## Sn2Zr (Fddd)
r²SCAN+rVV10 results
photon-energy span of the hyperbolic band: 0.00 eV
C*ab: 2
CIE L*: 78
a*: 0.00
b* value: -2
minimum plasma frequency over polarization directions: 4.55 eV

## Ti6Si2B (P-62m), (21-31) slab
r²SCAN results
specific surface energy: 2.53 J/m2

## chalcopyrite cadmium tin phosphide (I-42d)
r²SCAN results
κph,a (300 K, r2SCAN BTE): 16.98 W/(m·K)
κph(300 K) parallel to b from the Peierls–Boltzmann equation at the r²SCAN level: 16.98 W/(m·K)
κL,c(300 K) from DFT (r2SCAN) + phonon BTE: 17.71 W/(m·K)
Λ50 at 300 K (phonon BTE, r2SCAN): 334.2 nm
isotropic average of the lattice thermal conductivity tensor at 300 K without isotopic disorder (phonon Boltzmann equation, r2SCAN meta-GGA): 17.98 W/(m·K)
fractional four-phonon contribution to the inverse lifetime of heat-carrying phonons at 300 K from Boltzmann transport theory at the r2SCAN level: 16.1 %
expt.: thermal conductivity = 14 W/(m K) (chalcopyrite, 300 K)

## CrFeY2O6 (P21/c), temperature: 300
Boltzmann equation in r²SCAN results
remark: without scattering by spins
Tr(κL)/3 at 300 K from DFT (r2SCAN) and the Boltzmann transport equation: 6.56 W/(m·K)
smallest principal value of the lattice thermal conductivity tensor at 300 K from the Boltzmann transport equation with r²SCAN: 6.18 W/(m·K)
max-to-min anisotropy ratio of the phonon thermal conductivity at 300 K from r²SCAN BTE calculations: 1.10